Calculated properties

the gas-phase insertion AlH(CH3)2 + SiCl2 → Al(SiHCl2)(CH3)2 by ωB97X-D3(BJ) -> Al–H distance in the product (broken bond) 3.48 Å, MBO of the broken Al–H bond in the product 0.00, r_Al–Si (new bond, product geometry) 2.44 Å, MBO(Al–Si) for the new bond in the product 0.80, r_Si–H (new bond, product geometry) 1.48 Å, MBO(Si–H) for the new bond in the product 0.94
YI₂ + I⁻ channel of DEA to gaseous YI₃ by PBE0-D3(BJ)//ωB97X-D3(BJ) (remark: not checked against measurements) -> 0 K thermochemical threshold energy 0.91 eV
1T-HfSe₂ monolayer, free-standing, with adjacent upper-face and lower-face Se vacancies at minimum separation and one Al atom by HSE06+rVV10 on r2SCAN+rVV10 geometries (remark: the same calculation in r2SCAN+rVV10 missed its lab check; the empty opening is metastable) -> binding energy at the most stable site, relative to the free atom (positive = bound) 3.07 eV, E_TS (through-sheet penetration, free atom = 0) -2.51 eV, energy change from an adatom on the pristine sheet to the most stable site -0.74 eV, relative energy of the pass-through transition state (zero: adatom on pristine sheet) -0.19 eV
amorphous InGaZnO4 (cooled at 270 K/ps), Ga atom (neighbours O at 1.83, 1.86, 1.86 and 1.88 Å; nearest metal Zn at 3.03 Å), defect-free, quenched sample 2 by r2SCAN meta-GGA (remark: not checked against measurements; a learned potential made the glass) -> Ga 1s binding energy shift without final-state effects, relative to the Ga average in the defect-free film 0.21 eV